Simulation summary

Formula; Symmetry; System; Method; Mean outward shift of the defect site's first shell of neighbours [Å]; Largest shift of a host atom [Å]
Mg4Sn3Ge3O16; P3m1; neutral Mg vacancy (site 2 of 4), 26-atom cell; r²SCAN; 0.088; 0.139
monoclinic Sc6IrAg5; C2/m, No. 12; neutral Sc on the Ag site (site 2 of 3), cell size N_atoms = 36; r²SCAN; -0.002; 0.188